Computed values

With hybrid DFT (HSE06), we obtain for CuO (P42/mmc) (+2.4% uniaxial strain along [001], other dimensions held) a theoretical band gap Eg of 0.00 eV. Calculations on PtNiCuAl3 (P4mm) with HSE12 yield a theoretical band gap Eg of 0.00 eV.